La4RhPtBr2 (space group P2/m)
functional: r2SCAN+rVV10
reflectivity for light of wavelength 450 nm: 32 %
reflectivity for light of wavelength 550 nm: 30 %
reflectivity for light of wavelength 633 nm: 30 %
reflectivity for light of wavelength 650 nm: 33 %

TiNi4Pt (space group F-43m)
functional: r2SCAN
reflectivity for light of wavelength 450 nm: 64 %
reflectivity for light of wavelength 550 nm: 63 %
reflectivity for light of wavelength 633 nm: 63 %
reflectivity for light of wavelength 650 nm: 63 %